Calculated properties

Compound, Space group, System, Functional, Principal ¹³C hyperfine coupling constant of smallest magnitude [MHz], A(¹³C) principal value (second largest in magnitude) [MHz], A(¹³C) principal value (largest in magnitude) [MHz], Part of the ¹³C hyperfine constant a_iso due to core-electron spin polarization [MHz]
3C-silicon carbide, -, "complex formed by an aluminum atom occupying a silicon lattice site and antisite carbon on the silicon sublattice, 3C polytype, charge 0, spin 1/2, about Cs symmetry, nucleus: C with 1 C at 1.59 Å, 2 Si at 1.94 Å and 1 Al at 2.19 Å, with the most spin", HSE06, 4.10, 5.15, 139, -52.1
C, Fd-3m, "Ge on C's site next to interstitial C, charge +1, spin 1/2, about C1 symmetry, nucleus: C with 3 C at 1.30 to 1.39 Å, part of the defect, 1.3 Å from the atom with the most spin", HSE06, -17.6, 19.1, -22.0, -14.0